{"compound": "Tc3IrSi4", "space_group": "R3, no. 146", "method": "r²SCAN", "mass per unit volume [g/cm3]": 9.29, "energy above the convex hull of competing phases [meV/atom]": 2, "E_coh per atom [eV per atom]": 6.14, "density of states at the Fermi energy [per eV per atom]": 0.58}
{"compound": "Li2CaTeI2", "space_group": "R3m, no. 160", "method": "r²SCAN+rVV10", "mass per unit volume [g/cm3]": 3.73, "energy above the convex hull of competing phases [meV/atom]": 32, "E_coh per atom [eV per atom]": 3.33}